| Crystal | Space group | System | Functional | Result |
|---|---|---|---|---|
| CaSi2B2O8 | Pnma | (101) surface, ending in 2 O over Ca | r²SCAN | occupied surface-state energy relative to the VBM 0.93 eV; onset of empty surface states below the bulk CB edge 0.45 eV; mean in-plane tensile surface stress -0.6 N/m |
| (100) MoP2 surface | Cmc21 | terminated by half a plane of MoP2 over MoP2 | r²SCAN | γ_surf 2.10 J m⁻² |
| La2GeI2 | R-3m | B(Ge) defect | DD-RSH-CAM | ε(0/-) − Ev 0.65 eV; Ec − ε(0/-) 0.02 eV |
| (111) Heusler Rh2MnAl surface | - | terminated by Mn over Rh | r²SCAN | vacuum work function 3.94 eV |